Crystal; Symmetry; Method; Result
CuHg2AlTe4; Pmn21; r2SCAN and r2SCAN+rVV10; "ε∞ 10.7; ε0 − ε∞ 4.71; refraction index 3.27; birefringence magnitude 0.083; below-gap reflectance 0.282; electronic dipole polarizability 44.6 Å³ per formula unit"
PtSiS; Pca2₁, no. 29; HSE06 + spin-orbit coupling; ni at 900 K 1.3e+15 per cm³